CuAu-ordered CuInS2 (P-4m2, tetragonal), Ir substituting for In, 1/8 substitution | r²SCAN | calculated gap between filled and empty levels: 0.000 eV
ZnAlAsS (R3m, rhombohedral) | PET-OMAD-S+D3(BJ) (machine-learned potential) | shear modulus (Hill average): 34.34 GPa | Young's modulus (Hill average): 89.36 GPa | elastic constant C11: 128.5 GPa | elastic constant C12: 51.52 GPa | elastic constant C13: 43.62 GPa | elastic constant C33: 139.0 GPa
Co2AgZn9 (P4/mmm), neutral Ag-on-Co antisite, 48-atom cell | r²SCAN+rVV10 | density of states within about 0.4 eV of the Fermi level: 0.389 states/eV per atom
LaZr7Si4 (Immm, orthorhombic), closely spaced dopants | mBEEF (remark: doubtful: it includes the strain energy of another functional's geometry) | interaction energy of the pair (negative for attraction): -0.180 eV
Rh3Pd (I4/mmm) | r²SCAN | formation energy: 0.08 eV per atom
Cs3K2AgSb2 (R-3m, rhombohedral) | PBEsol | lowest optical phonon at the zone centre (negative if imaginary): 34.50 cm⁻¹
Ca2CdI6 (C2/m, monoclinic) | r²SCAN+D3(BJ)-ATM | hole mass (harmonic mean over directions): 0.771 m_e
YFBr2 (P63/mmc), sheet, 1 layer | HSE06+D3 | calculated band gap: 5.22 eV